AlInTeS5 [P1, no. 1]
functional: hybrid DFT (HSE06)
effective mass of electrons: 0.80 m0